Simulation summary

| compound | case | method | remark | Rice-Wang change in cleavage work per impurity atom (negative when embrittling), impurity left on the TaN side of the cleaved interface [eV] |
|---|---|---|---|---|
| Mg_Co at the Si-terminated CoSi2(111)/Ta-terminated WC-type TaN(0001) coincidence interface | solute coverage 1 atom per 0.86 nm², 7:12 coincidence cell, 10.9° rotation, TaN strained -2.2% and -2.2% | DFT-PBEsol | the same calculation in r2SCAN missed its lab check; an idealized interface, with no sites tried inside the TaN; the conductor would break within itself first | -1.01 |